Calculated properties

Calculations on a sheet of MoSSe (+1% in-plane biaxial strain) with DFT (PBE) yield a nearest-neighbor distance averaged over all atoms of 2.466 Å, a thickness excluding van der Waals radii of 3.212 Å, a minimum first-shell coordination distance d_min of S of 2.428 Å and a longest S–neighbour distance in the first coordination sphere of 2.428 Å.
Calculations on orthorhombic WNbTa₂O₈ (Imm2) ((001) plane strained biaxially by +1.6%, remaining dimensions unchanged) with DFT (PBEsol) (remark: doubtful: the cells may differ in a second way, such as a distortion that only some of them made, so their differences needn't come from the stated change) yield a nearest-neighbor distance averaged over all atoms of 2.025 Å, a minimum first-shell coordination distance d_min of O of 1.993 Å and a longest O–neighbour distance in the first coordination sphere of 2.109 Å.
With DFT (PBE), we obtain for cotunnite-type SrH2 (Pnma) (-3.6% biaxial strain in the (001) plane, other dimensions held) a nearest-neighbor distance averaged over all atoms of 2.441 Å, a minimum first-shell coordination distance d_min of H of 2.377 Å and a longest H–neighbour distance in the first coordination sphere of 2.980 Å.
With PBE+D3(BJ), we obtain for a sheet of SnMo₃Te₈ (-1.2% in-plane biaxial strain) a nearest-neighbor distance averaged over all atoms of 2.773 Å, a thickness excluding van der Waals radii of 11.43 Å, a minimum first-shell coordination distance d_min of Sn of 2.840 Å and a longest Sn–neighbour distance in the first coordination sphere of 3.461 Å.
With DFT (PBE), we obtain for a sheet of ZrVSe₄ (+3.6% in-plane biaxial strain) a nearest-neighbor distance averaged over all atoms of 2.597 Å, a thickness excluding van der Waals radii of 3.126 Å, a minimum first-shell coordination distance d_min of V of 2.571 Å and a longest V–neighbour distance in the first coordination sphere of 2.588 Å.
Calculations on monoclinic PbSnGe₂Se₄ (Pm) ((001) plane strained biaxially by +2.25%, remaining dimensions unchanged) with rVV10 yield a nearest-neighbor distance averaged over all atoms of 2.732 Å, a minimum first-shell coordination distance d_min of Se of 2.586 Å and a longest Se–neighbour distance in the first coordination sphere of 3.544 Å.
With PBE+D3(BJ), we obtain for Sb2OSe2 (P4/nmm) (-3% uniaxial strain along [100], other dimensions held) a nearest-neighbor distance averaged over all atoms of 2.490 Å, a minimum first-shell coordination distance d_min of O of 2.280 Å and a longest O–neighbour distance in the first coordination sphere of 2.318 Å.
Calculations on hexagonal Ba₂H₃NO₆ (P6̄2m) (lattice parameters set to Sr₂H₃NO₆ values) with DFT (r2SCAN) yield a nearest-neighbor distance averaged over all atoms of 1.336 Å and an average distance from the Ba site to its 15 nearest neighbors of 2.805 Å.
With DFT (PBEsol), we obtain for hexagonal Ga₂InMn₉ (P6̄2m) ((0001) plane strained biaxially by +2%, remaining dimensions unchanged) (remark: doubtful) a nearest-neighbor distance averaged over all atoms of 2.470 Å, a minimum first-shell coordination distance d_min of In of 2.653 Å and a longest In–neighbour distance in the first coordination sphere of 2.679 Å.
With r²SCAN+D3(BJ), we obtain for hexagonal InB₂N₃ (P6̄m2) (lattice parameters set to GaB₂N₃ values) a nearest-neighbor distance averaged over all atoms of 1.764 Å and an average distance from the In site to its 3 nearest neighbors of 2.307 Å.
Calculations on orthorhombic In₆AgNi₅ (Pmmm) (shear strain of +1.5% between the [100] and [010] directions) with DFT (PBE) yield a nearest-neighbor distance averaged over all atoms of 2.645 Å, a minimum first-shell coordination distance d_min of Ni of 2.601 Å and a longest Ni–neighbour distance in the first coordination sphere of 2.825 Å.
With DFT (PBE), we obtain for WTaO4 (P-421m) (on the lattice of WIrO4) a nearest-neighbor distance averaged over all atoms of 1.968 Å and an average distance from the Ta site to its 6 nearest neighbors of 2.031 Å.
With rev-vdW-DF2, we obtain for a sheet of GeSb2Te4 a nearest-neighbor distance averaged over all atoms of 2.981 Å, a thickness excluding van der Waals radii of 11.15 Å, a lattice parameter along the a axis of 4.237 Å and a mean first-shell distance at the Te site of 3.040 Å.
With DFT (PBEsol), we obtain for monoclinic AgMo₇ (C2/m) ((001) plane strained biaxially by +2%, remaining dimensions unchanged) a nearest-neighbor distance averaged over all atoms of 2.700 Å, a minimum first-shell coordination distance d_min of Mo of 2.683 Å and a longest Mo–neighbour distance in the first coordination sphere of 3.255 Å.
With PBE+D3(BJ), we obtain for trigonal ordered Zr₀.₅Ti₀.₅S₂ (P3̄m1) (shear strain of +5.4% between the [0001] and [11̄00] directions) a nearest-neighbor distance averaged over all atoms of 2.486 Å, a minimum first-shell coordination distance d_min of Ti of 2.441 Å and a longest Ti–neighbour distance in the first coordination sphere of 2.447 Å.
With DFT (PBEsol), we obtain for orthorhombic Sn₂GaCuO₆ (Pmm2) (lattice parameters set to CuInSn₂O₆ values) a nearest-neighbor distance averaged over all atoms of 2.012 Å and an average distance from the Ga site to its 8 nearest neighbors of 2.306 Å.